Computed values

Q: What does collision theory for hard spheres 5 Å across give for the insertion BCl₃(g) + SiHCl(g) → BCl₂SiHCl₂(g) (remark: not checked against measurements; no saddle was found, and the real rate may be far lower; may be far slower at low pressure)?
A: The log10 of an upper limit on the rate constant (cm³ molecule⁻¹ s⁻¹) at 100 °C in the high-pressure limit is -9.5, the log10 of an upper limit on the rate constant (cm³ molecule⁻¹ s⁻¹) at 200 °C in the high-pressure limit is -9.4, the log10 of an upper limit on the rate constant (cm³ molecule⁻¹ s⁻¹) at 300 °C in the high-pressure limit is -9.4 and the log10 of an upper limit on the rate constant (cm³ molecule⁻¹ s⁻¹) at 400 °C in the high-pressure limit is -9.3.

Q: What does collision-limit rate theory on ωB97M-V//ωB97X-D3(BJ) give for the gas-phase abstraction pathway from AlH(CH₃)₂ + Br to Al(CH₃)₂ + HBr (remark: no saddle was found, and the real rate may be far lower; the pair may be trapped as a complex)?
A: The log10 of an upper limit on the rate constant (cm³ molecule⁻¹ s⁻¹) at 100 °C in the high-pressure limit is -9.6, the log10 of an upper limit on the rate constant (cm³ molecule⁻¹ s⁻¹) at 200 °C in the high-pressure limit is -9.5, the log10 of an upper limit on the rate constant (cm³ molecule⁻¹ s⁻¹) at 300 °C in the high-pressure limit is -9.5 and the log10 of an upper limit on the rate constant (cm³ molecule⁻¹ s⁻¹) at 400 °C in the high-pressure limit is -9.4.

Q: What does collision-limit rate theory on CCSD(T)//ωB97X-D3(BJ) give for the gas-phase protolysis MoH(O)2I + H2 → MoH2(O)2 + HI (remark: the same calculation in ωB97M-V missed its lab check on rates; no saddle was found, and the real rate may be far lower)?
A: The log10 of an upper limit on the rate constant (cm³ molecule⁻¹ s⁻¹) at 100 °C in the high-pressure limit is -29.0, the log10 of an upper limit on the rate constant (cm³ molecule⁻¹ s⁻¹) at 200 °C in the high-pressure limit is -24.7, the log10 of an upper limit on the rate constant (cm³ molecule⁻¹ s⁻¹) at 300 °C in the high-pressure limit is -21.9 and the log10 of an upper limit on the rate constant (cm³ molecule⁻¹ s⁻¹) at 400 °C in the high-pressure limit is -20.0.

Task: estimate the collision-limit rate theory on CCSD(T)//ωB97X-D3(BJ) result for the protonolysis reaction Zr(NH₂)F₃(g) + NH₃(g) → Zr(NH₂)₂F₂(g) + HF(g) (remark: the same calculation in ωB97M-V missed its lab check on rates; no saddle was found, and the real rate may be far lower).
Answer: log10 of an upper limit on the rate constant (cm³ molecule⁻¹ s⁻¹) at 100 °C in the high-pressure limit -24.8, log10 of an upper limit on the rate constant (cm³ molecule⁻¹ s⁻¹) at 200 °C in the high-pressure limit -21.5, log10 of an upper limit on the rate constant (cm³ molecule⁻¹ s⁻¹) at 300 °C in the high-pressure limit -19.3 and log10 of an upper limit on the rate constant (cm³ molecule⁻¹ s⁻¹) at 400 °C in the high-pressure limit -17.7

Task: estimate the collision-limit rate theory on CCSD(T)//ωB97X-D3(BJ) result for the gas-phase formation of TiH₄ and BH₂I from TiH₃I and BH₃ via ligand exchange (remark: not checked against measurements; no saddle was found, and the real rate may be far lower; the pair may be trapped as a complex).
Answer: log10 of an upper limit on the rate constant (cm³ molecule⁻¹ s⁻¹) at 100 °C in the high-pressure limit -28.3, log10 of an upper limit on the rate constant (cm³ molecule⁻¹ s⁻¹) at 200 °C in the high-pressure limit -24.3, log10 of an upper limit on the rate constant (cm³ molecule⁻¹ s⁻¹) at 300 °C in the high-pressure limit -21.7 and log10 of an upper limit on the rate constant (cm³ molecule⁻¹ s⁻¹) at 400 °C in the high-pressure limit -19.8

Task: estimate the collision-limit rate theory on r²SCAN-D4//ωB97X-D3(BJ) result for the gas-phase ligand metathesis Zr(N(CH₃)₂)4 + AlH₃ → ZrH(N(CH₃)₂)3 + AlH₂(N(CH₃)₂) (remark: not checked against measurements; no saddle was found, and the real rate may be far lower; the pair may be trapped as a complex).
Answer: log10 of an upper limit on the rate constant (cm³ molecule⁻¹ s⁻¹) at 100 °C in the high-pressure limit -9.4, log10 of an upper limit on the rate constant (cm³ molecule⁻¹ s⁻¹) at 200 °C in the high-pressure limit -9.3, log10 of an upper limit on the rate constant (cm³ molecule⁻¹ s⁻¹) at 300 °C in the high-pressure limit -9.3 and log10 of an upper limit on the rate constant (cm³ molecule⁻¹ s⁻¹) at 400 °C in the high-pressure limit -9.3

Task: estimate the collision-limit rate theory on CCSD(T)//ωB97X-D3(BJ) result for the protonolysis reaction ScBrF₂(g) + HF(g) → ScF₃(g) + HBr(g) (remark: the same calculation in ωB97M-V missed its lab check on rates; no saddle was found, and the real rate may be far lower).
Answer: log10 of an upper limit on the rate constant (cm³ molecule⁻¹ s⁻¹) at 100 °C in the high-pressure limit -9.4, log10 of an upper limit on the rate constant (cm³ molecule⁻¹ s⁻¹) at 200 °C in the high-pressure limit -9.4, log10 of an upper limit on the rate constant (cm³ molecule⁻¹ s⁻¹) at 300 °C in the high-pressure limit -9.4 and log10 of an upper limit on the rate constant (cm³ molecule⁻¹ s⁻¹) at 400 °C in the high-pressure limit -9.4

Q: What does collision-limit rate theory on CCSD(T)//ωB97X-D3(BJ) give for the gas-phase formation of ScH₂Br and SiH₃Br from ScHBr₂ and SiH₄ via ligand exchange (remark: not checked against measurements; no saddle was found, and the real rate may be far lower)?
A: The log10 of an upper limit on the rate constant (cm³ molecule⁻¹ s⁻¹) at 100 °C in the high-pressure limit is -30.0, the log10 of an upper limit on the rate constant (cm³ molecule⁻¹ s⁻¹) at 200 °C in the high-pressure limit is -25.4, the log10 of an upper limit on the rate constant (cm³ molecule⁻¹ s⁻¹) at 300 °C in the high-pressure limit is -22.4 and the log10 of an upper limit on the rate constant (cm³ molecule⁻¹ s⁻¹) at 400 °C in the high-pressure limit is -20.2.

Task: estimate the collision-limit rate theory on PBE0-D3(BJ)//ωB97X-D3(BJ) result for the protonolysis reaction NbH₃F₂(g) + H₂(g) → NbH₄F(g) + HF(g) (remark: the same calculation in ωB97M-V missed its lab check on rates; no saddle was found, and the real rate may be far lower).
Answer: log10 of an upper limit on the rate constant (cm³ molecule⁻¹ s⁻¹) at 100 °C in the high-pressure limit -37.6, log10 of an upper limit on the rate constant (cm³ molecule⁻¹ s⁻¹) at 200 °C in the high-pressure limit -31.2, log10 of an upper limit on the rate constant (cm³ molecule⁻¹ s⁻¹) at 300 °C in the high-pressure limit -27.0 and log10 of an upper limit on the rate constant (cm³ molecule⁻¹ s⁻¹) at 400 °C in the high-pressure limit -24.1

Q: What does collision theory for hard spheres 5 Å across give for the ligand-exchange reaction AlH(C₂H₅)₂ + AlH₃ → AlH₂(C₂H₅) + AlH₂(C₂H₅) in the gas phase (remark: not checked against measurements; no saddle was found, and the real rate may be far lower; the pair may be trapped as a complex)?
A: The log10 of an upper limit on the rate constant (cm³ molecule⁻¹ s⁻¹) at 100 °C in the high-pressure limit is -9.4, the log10 of an upper limit on the rate constant (cm³ molecule⁻¹ s⁻¹) at 200 °C in the high-pressure limit is -9.3, the log10 of an upper limit on the rate constant (cm³ molecule⁻¹ s⁻¹) at 300 °C in the high-pressure limit is -9.3 and the log10 of an upper limit on the rate constant (cm³ molecule⁻¹ s⁻¹) at 400 °C in the high-pressure limit is -9.2.

Task: estimate the collision-limit rate theory on ωB97M-V//ωB97X-D3(BJ) result for the gas-phase ligand exchange ScCp2Cl + AlCl3 → ScCpCl2 + AlCpCl2 (remark: not checked against measurements; no saddle was found, and the real rate may be far lower; the pair may be trapped as a complex).
Answer: log10 of an upper limit on the rate constant (cm³ molecule⁻¹ s⁻¹) at 100 °C in the high-pressure limit -15.2, log10 of an upper limit on the rate constant (cm³ molecule⁻¹ s⁻¹) at 200 °C in the high-pressure limit -13.7, log10 of an upper limit on the rate constant (cm³ molecule⁻¹ s⁻¹) at 300 °C in the high-pressure limit -12.6 and log10 of an upper limit on the rate constant (cm³ molecule⁻¹ s⁻¹) at 400 °C in the high-pressure limit -11.9

Task: estimate the collision-limit rate theory on r²SCAN-D4//ωB97X-D3(BJ) result for the protonolysis reaction VCl₄(g) + HCOOH(g) → V(HCOO)Cl₃(g) + HCl(g) (remark: the same calculation in ωB97M-V missed its lab check on rates; no saddle was found, and the real rate may be far lower; a second search found a slower path, over a saddle).
Answer: log10 of an upper limit on the rate constant (cm³ molecule⁻¹ s⁻¹) at 100 °C in the high-pressure limit -12.4, log10 of an upper limit on the rate constant (cm³ molecule⁻¹ s⁻¹) at 200 °C in the high-pressure limit -11.8, log10 of an upper limit on the rate constant (cm³ molecule⁻¹ s⁻¹) at 300 °C in the high-pressure limit -11.5 and log10 of an upper limit on the rate constant (cm³ molecule⁻¹ s⁻¹) at 400 °C in the high-pressure limit -11.2